* SnHg2Dy2 (P4/mbm): r2SCAN meta-GGA ρ_calc 11.09 g/cm3, Fermi-level density of states 0.376 per eV per atom
* half-Heusler PtScSb: r2SCAN meta-GGA ρ_calc 9.38 g/cm3, energy relative to the most stable decomposition products -265 meV atom⁻¹, cohesive energy 5.39 eV per atom
* WTaTe (P4/nmm): optB86b-vdW ρ_calc 13.22 g/cm3, energy relative to the most stable decomposition products 196 meV atom⁻¹, Fermi-level density of states 0.49 per eV per atom
* Al2ZnHf (I4/mmm): r2SCAN meta-GGA ρ_calc 7.40 g/cm3, energy relative to the most stable decomposition products 79 meV atom⁻¹, cohesive energy 4.10 eV per atom, Fermi-level density of states 0.32 per eV per atom
* potassium calcium iodide (Pnma): r2SCAN+rVV10 ρ_calc 3.80 g/cm3, energy relative to the most stable decomposition products 11 meV atom⁻¹, cohesive energy 3.29 eV per atom [lab value: KCaI3 (Cmcm): density = 3.81 g/cm³]
* KGeH3 (R3m): r2SCAN+rVV10 ρ_calc 2.11 g/cm3, energy relative to the most stable decomposition products 35 meV atom⁻¹, cohesive energy 2.56 eV per atom
* AgNiSr4 (Pmc21): r2SCAN meta-GGA ρ_calc 3.75 g/cm3, energy relative to the most stable decomposition products 51 meV atom⁻¹, cohesive energy 2.51 eV per atom, Fermi-level density of states 0.73 per eV per atom
* BiSbO3 (Cc): r2SCAN+rVV10 ρ_calc 7.58 g/cm3, energy relative to the most stable decomposition products 36 meV atom⁻¹, cohesive energy 4.18 eV per atom